Calculated properties

Task: estimate the LAK on r²SCAN geometries result for an O atom (bonded to 2 In, 1 Ga and 1 Zn at 1.88 to 2.28 Å) in amorphous InGaZnO4 of low density (4.75 g/cm³) (defect-free, quenched sample 7) (remark: such values missed their lab check; a learned potential made the glass).
Answer: ¹⁷O quadrupole coupling constant (C_Q) 2.44 MHz

Task: estimate the LAK on r²SCAN geometries result for an O atom (bonded to 2 In and 1 Zn at 1.96 to 2.12 Å) in amorphous multicomponent oxide with In, Ga and Zn cations in a mole ratio of 1:3:2 (defect-free, melt-quenched sample 7) (remark: such values missed their lab check; a learned potential made the glass).
Answer: ¹⁷O quadrupole coupling constant (C_Q) 5.74 MHz